Relaxed structures from a DFT study of interstitial H near the interface of SiO2 on the polar faces of 4H-SiC (model 3)

They can include metastable forms and reference structures, such as a clean host or a free molecule. Learned potentials proposed many of the starting structures, and made any amorphous part.

A periodic cell (C91H9O62Si119, net moment 1 μB), relaxed in HSE06:
281
Lattice="11.0972 0 0 -0.4268 11.089 0 -0.2774 0.1456 26.3739" pbc="T T T"
Si 9.824 1.304 0.34
C 8.008 0.773 0.538
C 10.166 3.113 0.629
C 4.122 4.49 0.622
C 3.282 7.478 0.595
C 0.068 0.039 0.689
C 5.036 1.53 0.718
C 7.144 3.754 0.666
C 5.514 9.649 0.671
C 1.969 2.187 0.756
C 1.167 5.227 0.769
C 9.301 5.97 0.81
C 6.324 6.712 0.761
C 0.338 8.177 0.809
C 8.533 8.976 0.807
C 2.415 10.417 0.816
Si 6.763 2.016 1.293
Si 3.723 2.75 1.259
Si 8.852 4.243 1.331
Si 5.857 4.978 1.3
Si 2.876 5.742 1.284
Si 5.022 7.944 1.298
Si 7.201 10.193 1.331
Si 4.193 10.887 1.286
Si 0.74 3.501 1.355
Si -0.098 6.459 1.384
Si 8.04 7.209 1.357
Si 2.036 8.663 1.371
Si 10.234 9.462 1.412
Si 1.613 0.554 1.61
H 9.757 1.286 2.343
C 6.752 2.019 3.192
C 3.732 2.763 3.178
C 0.755 3.495 3.245
C 8.861 4.233 3.226
C 5.871 4.981 3.192
C 2.896 5.734 3.19
C 8.025 7.22 3.239
C 5.02 7.945 3.196
C 7.187 10.172 3.221
C 4.179 10.889 3.2
C -0.089 6.462 3.264
C 2.049 8.673 3.261
C 10.184 9.44 3.291
C 1.619 0.548 3.407
C 9.737 1.292 3.43
Si 6.317 0.299 3.842
Si 5.451 3.254 3.816
Si 2.47 4.006 3.838
Si 7.585 5.479 3.84
Si 4.596 6.219 3.833
Si 6.733 8.44 3.842
Si 3.354 1.048 3.886
Si 8.429 2.532 3.896
Si 10.573 4.737 3.871
Si 1.62 6.95 3.876
Si 9.736 7.703 3.884
Si 3.753 9.171 3.861
Si 0.777 9.893 3.95
Si 8.882 10.636 3.923
Si 0.349 1.804 3.966
C 6.314 0.297 5.74
C 5.454 3.257 5.718
C 2.473 4.005 5.74
C 7.588 5.48 5.737
C 4.599 6.22 5.729
C 6.73 8.434 5.739
C 3.34 1.046 5.774
C 0.345 1.794 5.829
C 8.436 2.525 5.777
C 10.581 4.74 5.765
C 1.622 6.956 5.767
C 9.731 7.699 5.774
C 3.75 9.176 5.756
C 0.771 9.906 5.825
C 8.875 10.639 5.8
Si 5.876 4.986 6.349
Si 1.628 0.554 6.423
Si 9.723 1.288 6.402
Si 6.727 2.025 6.364
Si 3.752 2.776 6.369
Si 0.772 3.522 6.405
Si 8.871 4.253 6.375
Si 2.899 5.726 6.378
Si -0.085 6.468 6.392
Si 8.017 7.206 6.367
Si 5.024 7.939 6.37
Si 2.052 8.673 6.413
Si 10.156 9.414 6.428
Si 7.162 10.149 6.384
Si 4.184 10.896 6.383
C 6.725 2.02 8.242
C 5.871 4.988 8.235
C 1.618 0.555 8.311
C 9.725 1.283 8.272
C 3.743 2.775 8.251
C 0.772 3.521 8.287
C 8.881 4.256 8.25
C 2.893 5.728 8.267
C -0.08 6.48 8.282
C 8.023 7.208 8.251
C 5.019 7.936 8.259
C 2.046 8.678 8.301
C 10.157 9.421 8.313
C 7.162 10.142 8.267
C 4.172 10.894 8.265
Si 7.163 3.757 8.837
Si 10.999 0.06 8.939
Si 8.015 0.784 8.868
Si 5.009 1.538 8.876
Si 2.051 2.287 8.925
Si 10.156 3.009 8.882
Si 4.161 4.492 8.888
Si 1.19 5.246 8.919
Si 9.309 5.986 8.885
Si 6.317 6.715 8.866
Si 3.317 7.441 8.923
Si 8.452 8.918 8.924
Si 5.452 9.659 8.888
Si 2.469 10.403 8.922
Si 0.341 8.199 8.952
C 8.008 0.773 10.736
C 7.167 3.759 10.697
C 6.324 6.719 10.742
C -0.108 0.07 10.845
C 4.998 1.538 10.756
C 2.052 2.294 10.83
C 10.155 2.997 10.757
C 4.15 4.493 10.78
C 1.183 5.249 10.815
C 9.326 5.99 10.766
C 3.305 7.437 10.831
C 8.462 8.908 10.834
C 5.447 9.653 10.769
C 2.462 10.41 10.813
C 0.345 8.215 10.868
Si 6.727 2.026 11.278
Si 8.886 4.252 11.306
Si 5.88 4.99 11.301
Si 1.613 0.565 11.439
Si 9.672 1.298 11.428
Si 0.745 3.523 11.411
Si 8.029 7.162 11.435
Si 5.03 7.923 11.387
Si 7.16 10.141 11.384
Si 4.177 10.895 11.391
Si 3.767 2.784 11.47
Si 2.878 5.708 11.475
Si -0.08 6.485 11.465
Si 2.057 8.702 11.494
Si 10.155 9.442 11.515
C 6.72 2.005 13.085
C 8.912 4.264 13.125
C 5.86 4.997 13.114
C 1.611 0.6 13.319
C 0.714 3.53 13.288
C 5.034 7.889 13.258
C 7.145 10.116 13.255
C 4.195 10.892 13.271
C 9.614 1.311 13.35
C 3.801 2.791 13.448
C 2.868 5.687 13.432
C -0.057 6.498 13.381
C 8.032 7.113 13.358
C 2.088 8.733 13.427
C 10.159 9.47 13.472
Si 6.329 0.34 13.762
Si 0.243 1.807 13.835
Si 8.286 2.665 13.849
Si 6.746 8.358 13.835
Si 3.365 1.032 13.915
Si 5.655 3.31 13.879
Si 10.517 4.771 13.883
Si 7.54 5.272 13.87
Si 4.637 6.148 13.855
Si 2.394 3.924 14.035
Si 1.654 7.009 14.034
Si 9.719 7.693 14.009
Si 3.863 9.17 13.958
Si 8.782 10.67 13.99
Si 0.81 10.005 14.061
C 7.167 3.74 15.091
O 6.449 0.556 15.375
O 0.093 1.884 15.446
O 3.421 0.845 15.537
O 10.207 4.841 15.511
O 4.854 5.946 15.465
H 9.7 7.664 15.491
O 6.715 8.255 15.458
O 4.24 9.148 15.587
O 8.462 10.684 15.622
O 2.053 3.648 15.666
O 1.768 7.215 15.67
O 1.005 10.26 15.705
H 7.171 3.735 16.175
Si 7.113 11.106 16.435
Si 1.015 2.664 16.509
Si 5.562 8.747 16.48
Si 2.388 0.18 16.586
Si 10.512 4.896 17.095
Si 4.705 6.056 17.058
Si 1.857 6.775 17.224
O 1.703 1.464 17.324
O 6.312 9.952 17.263
O 7.903 1.217 17.431
O 0.008 3.446 17.503
O 0.584 5.888 17.491
O 3.172 5.897 17.479
O 5.221 7.536 17.491
O 5.489 4.86 17.782
O 2.69 10.535 17.811
O 9.323 5.499 18.018
O 1.816 7.858 18.422
Si 7.59 1.674 18.925
O 7.015 3.18 18.985
Si 5.705 4.102 19.188
Si 9.612 6.269 19.443
O 10.507 7.637 19.442
Si 2.554 10.539 19.422
O 6.512 0.683 19.631
O 4.443 3.182 19.615
O 8.99 1.613 19.734
Si 0.906 8.213 19.728
O 1.142 9.824 19.847
O 3.813 9.638 19.916
O 3.022 0.951 20.045
O 8.159 6.69 19.986
O 5.974 5.219 20.319
O 10.38 5.163 20.358
O 5.853 7.87 20.478
Si 3.817 2.186 20.74
Si 6.754 6.561 20.759
Si 4.769 8.945 21.019
Si 6.261 0.611 21.241
O 1.369 7.614 21.172
Si 9.051 1.656 21.341
O 4.997 1.528 21.629
O 2.904 3.052 21.747
O 5.6 10.167 21.703
O 9.498 3.113 21.823
Si 10.349 4.477 21.817
O 10.064 0.544 21.92
O 7.57 1.288 21.9
O 3.814 8.147 22.038
O 2.828 5.699 22.088
O 7.083 6.402 22.338
Si 2.485 7.271 22.295
O 0.699 4.196 22.441
Si 2.3 4.265 22.62
O 9.584 5.51 22.773
O 8.991 9.41 23.234
Si 8.199 5.969 23.411
Si 9.489 10.944 23.363
O 2.035 7.559 23.862
O -0.179 11.141 24.096
O 8.726 0.495 24.225
O 2.689 4.186 24.206
O 8.578 7.194 24.363
Si 8.138 8.714 24.427
O 7.686 4.892 24.457
O 6.53 8.795 24.496
O 7.19 2.44 24.588
O 5.234 4.034 24.642
O 5.669 11.194 24.635
O 3.98 9.038 24.679
O 4.093 6.36 24.775
Si 7.427 0.944 25.064
Si 3.9 4.783 25.125
Si 3.179 7.681 25.06
Si 6.737 3.842 25.187
Si 5.349 9.701 25.182
Si 0.872 0.397 25.533
O 1.4 1.971 25.726
O 8.66 9.347 25.809
O 1.789 10.554 25.762
H 4.746 1.656 25.994
H 10.003 3.644 25.977
H 0.839 5.359 26.046
H 6.074 6.861 26.04
H 9.048 6.132 26.094
H 0.05 8.333 26.087

A periodic cell (C91H9O62Si119, charge -1), relaxed in HSE06:
281
Lattice="11.0972 0 0 -0.4268 11.089 0 -0.2774 0.1456 26.3739" pbc="T T T"
C 4.112 4.497 0.613
C 3.267 7.488 0.593
C 0.04 0.048 0.746
C 8.028 0.791 0.671
C 5.014 1.525 0.692
C 10.125 3.022 0.721
C 7.129 3.773 0.672
C 5.498 9.646 0.673
C 1.95 2.184 0.756
C 1.147 5.225 0.756
C 9.29 5.963 0.805
C 6.307 6.714 0.769
C 0.325 8.177 0.814
C 8.515 8.979 0.81
C 2.413 10.414 0.843
Si 3.706 2.749 1.247
Si 9.782 1.271 1.267
Si 6.719 2.036 1.3
Si 0.718 3.5 1.347
Si 8.842 4.235 1.349
Si 5.845 4.985 1.312
Si 2.858 5.743 1.275
Si 5.006 7.946 1.309
Si 4.188 10.889 1.308
Si -0.114 6.459 1.386
Si 8.028 7.205 1.36
Si 2.022 8.664 1.388
Si 10.22 9.453 1.44
Si 7.173 10.171 1.356
Si 1.621 0.543 1.632
C 9.783 1.289 3.152
C 6.683 2.059 3.155
C 3.709 2.766 3.17
C 0.745 3.507 3.237
C 8.841 4.202 3.235
C 5.85 4.989 3.199
C 2.878 5.734 3.183
C 8.014 7.199 3.241
C 4.997 7.939 3.203
C 7.152 10.101 3.195
C 4.196 10.897 3.214
C -0.107 6.459 3.265
C 2.037 8.671 3.271
C 10.152 9.447 3.307
C 1.625 0.543 3.42
Si 5.425 3.262 3.806
Si 2.45 4.005 3.827
Si 7.581 5.454 3.837
Si 4.577 6.22 3.83
Si 6.718 8.418 3.836
Si 6.405 0.326 3.87
Si 3.361 1.04 3.884
Si 0.317 1.795 3.894
Si 8.411 2.398 3.863
Si 10.543 4.727 3.861
Si 1.603 6.948 3.872
Si 9.719 7.712 3.881
Si 3.747 9.187 3.861
Si 0.749 9.889 3.946
Si 8.8 10.726 3.894
H 8.014 0.798 4.462
C 5.438 3.258 5.715
C 2.459 4.002 5.734
C 7.575 5.477 5.739
C 4.583 6.218 5.73
C 6.718 8.426 5.739
C 6.283 0.289 5.768
C 3.326 1.046 5.775
C 0.319 1.788 5.783
C 8.44 2.534 5.767
C 10.571 4.741 5.76
C 1.61 6.952 5.767
C 9.719 7.693 5.776
C 3.737 9.173 5.761
C 0.762 9.9 5.824
C 8.879 10.636 5.791
Si 6.724 2.022 6.349
Si 5.864 4.983 6.341
Si 1.608 0.555 6.396
Si 9.709 1.285 6.384
Si 3.741 2.774 6.361
Si 0.754 3.513 6.377
Si 8.863 4.251 6.361
Si 2.885 5.722 6.37
Si -0.097 6.464 6.383
Si 8.004 7.202 6.36
Si 5.014 7.938 6.364
Si 2.041 8.67 6.405
Si 10.146 9.412 6.414
Si 7.156 10.15 6.37
Si 4.165 10.893 6.385
C 6.718 2.021 8.239
C 3.733 2.773 8.249
C 8.873 4.255 8.248
C 5.862 4.986 8.234
C 1.604 0.554 8.298
C 9.719 1.281 8.265
C 0.762 3.513 8.273
C 2.883 5.724 8.265
C -0.089 6.476 8.28
C 8.014 7.204 8.251
C 5.01 7.933 8.259
C 2.036 8.674 8.3
C 10.149 9.416 8.311
C 7.156 10.137 8.264
C 4.157 10.89 8.273
Si 7.156 3.755 8.829
Si 10.989 0.057 8.927
Si 8.008 0.782 8.855
Si 5.002 1.536 8.866
Si 2.04 2.283 8.911
Si 10.146 3.005 8.87
Si 4.152 4.489 8.879
Si 1.18 5.239 8.905
Si 9.3 5.983 8.877
Si 6.308 6.713 8.859
Si 3.307 7.439 8.915
Si 0.331 8.195 8.943
Si 8.444 8.915 8.916
Si 5.443 9.658 8.88
Si 2.455 10.402 8.914
C 8.002 0.77 10.731
C 7.161 3.757 10.695
C 6.317 6.716 10.74
C -0.115 0.067 10.841
C 4.991 1.536 10.753
C 2.044 2.29 10.824
C 10.149 2.994 10.752
C 4.144 4.49 10.776
C 1.176 5.243 10.809
C 9.319 5.987 10.764
C 3.298 7.434 10.829
C 8.455 8.905 10.833
C 5.441 9.65 10.768
C 2.452 10.407 10.812
C 0.338 8.211 10.866
Si 6.721 2.022 11.269
Si 8.881 4.249 11.298
Si 5.873 4.987 11.293
Si 1.605 0.561 11.431
Si 9.665 1.294 11.418
Si 0.738 3.518 11.402
Si 8.023 7.16 11.427
Si 5.023 7.919 11.38
Si 7.154 10.139 11.377
Si 4.17 10.893 11.383
Si 3.76 2.781 11.459
Si 2.871 5.704 11.466
Si -0.086 6.481 11.456
Si 2.05 8.698 11.487
Si 10.149 9.439 11.508
C 6.715 2.001 13.08
C 8.909 4.26 13.122
C 5.856 4.992 13.109
C 1.606 0.597 13.317
C 9.609 1.307 13.347
C 0.709 3.525 13.285
C 5.029 7.885 13.256
C 7.141 10.113 13.254
C 4.191 10.888 13.27
C 3.796 2.788 13.443
C 2.864 5.682 13.429
C -0.06 6.494 13.378
C 8.028 7.11 13.354
C 2.083 8.729 13.426
C 10.156 9.466 13.472
Si 6.326 0.338 13.76
Si 0.238 1.803 13.83
Si 8.281 2.661 13.841
Si 4.633 6.143 13.849
Si 6.742 8.355 13.828
Si 3.361 1.03 13.908
Si 5.65 3.307 13.871
Si 10.514 4.768 13.877
Si 7.536 5.268 13.863
Si 2.389 3.92 14.028
Si 1.651 7.003 14.028
Si 9.715 7.688 14.002
Si 3.859 9.166 13.953
Si 8.778 10.667 13.986
Si 0.807 10.001 14.058
C 7.162 3.735 15.086
O 6.452 0.559 15.377
O 0.09 1.876 15.443
O 3.421 0.85 15.533
O 10.213 4.84 15.511
O 4.854 5.939 15.462
H 9.696 7.657 15.486
O 6.713 8.252 15.454
O 4.236 9.141 15.586
O 8.46 10.68 15.622
O 2.05 3.642 15.663
O 1.771 7.202 15.668
O 1.012 10.255 15.706
H 7.166 3.729 16.17
Si 7.112 11.1 16.436
Si 1.013 2.657 16.503
Si 5.558 8.74 16.474
Si 2.395 0.178 16.582
Si 10.52 4.892 17.093
Si 4.715 6.044 17.055
Si 1.867 6.764 17.221
O 1.702 1.458 17.323
O 6.305 9.945 17.261
O 7.91 1.19 17.456
O 0.006 3.437 17.499
O 0.599 5.874 17.498
O 3.183 5.886 17.481
O 5.227 7.526 17.488
O 5.505 4.85 17.779
O 2.714 10.545 17.806
O 9.336 5.502 18.018
O 1.83 7.855 18.414
Si 7.607 1.655 18.95
O 7.043 3.168 18.99
Si 5.734 4.095 19.186
Si 9.633 6.277 19.439
O 10.521 7.651 19.426
Si 2.584 10.539 19.418
O 4.479 3.172 19.622
O 6.529 0.68 19.675
Si 0.922 8.22 19.718
O 9 1.581 19.77
O 1.165 9.832 19.831
O 3.837 9.625 19.909
O 8.181 6.698 19.985
O 3.067 0.945 20.055
O 6.001 5.22 20.309
O 10.412 5.181 20.356
O 5.879 7.869 20.493
Si 3.852 2.184 20.755
Si 6.781 6.558 20.767
Si 4.782 8.936 21.026
O 1.373 7.63 21.166
Si 6.283 0.601 21.287
Si 9.064 1.667 21.378
O 5.028 1.538 21.659
O 2.932 3.06 21.742
O 5.591 10.159 21.73
O 9.447 3.162 21.795
Si 10.362 4.482 21.812
O 10.12 0.632 22.005
O 7.605 1.241 21.96
O 3.82 8.131 22.029
O 2.796 5.704 22.088
O 7.117 6.378 22.338
Si 2.478 7.281 22.302
O 0.706 4.145 22.424
Si 2.305 4.259 22.624
O 9.631 5.525 22.777
O 8.77 9.622 23.269
Si 8.245 5.984 23.418
Si 9.506 11.052 23.462
O 2.03 7.604 23.855
O -0.121 11.049 24.123
O 2.709 4.188 24.2
O 8.663 7.266 24.277
Si 8.075 8.733 24.431
O 9.009 0.817 24.457
O 7.735 4.912 24.475
O 6.47 8.638 24.531
O 5.266 4.117 24.618
O 7.146 2.434 24.663
O 3.977 9.095 24.676
O 5.949 11.109 24.671
O 4.066 6.395 24.763
Si 3.91 4.816 25.124
Si 3.173 7.73 25.064
Si 7.582 0.995 25.202
Si 6.748 3.876 25.205
Si 5.386 9.678 25.204
Si 0.829 0.391 25.584
O 1.367 1.964 25.728
O 8.582 9.39 25.801
O 1.754 10.553 25.803
H 4.719 1.639 25.969
H 9.881 3.219 25.999
H 0.811 5.368 26.033
H 6.051 6.863 26.049
H 9.046 6.117 26.091
H 0.039 8.339 26.092
